## Sm4Ni9Ge2Si3 (space group R-3m, #166)
DFT (PBE) results
formation energy: -0.58 eV per atom

## Ga2BP3 (space group P3m1)
DFT (PBEsol) results
formation energy: -0.20 eV per atom